First-principles data

NiSO4 in Cmcm; r²SCAN+U shifted to the HSE06 gap; direct absorption onset at α = 1 μm⁻¹: 5.39 eV; calculated excess of the optical onset over the energy gap: 0.37 eV; direct absorption onset at α = 10 μm⁻¹: 5.87 eV; direct absorption coefficient at 589 nm: 0.00 per μm; η$_{max}$ of an ideal 0.5 μm thick solar cell (direct transitions only): 0.0 %
triclinic B$_4$Bi$_2$O$_{10}$Sr in P$\bar{1}$, no. 2; r²SCAN shifted to the HSE06 gap + spin-orbit coupling; direct absorption onset at α = 1 μm⁻¹: 4.39 eV; calculated excess of the optical onset over the energy gap: 0.02 eV; direct absorption onset at α = 10 μm⁻¹: 4.45 eV; direct absorption coefficient at 589 nm: 0.00 per μm; η$_{max}$ of an ideal 0.5 μm thick solar cell (direct transitions only): 0.0 %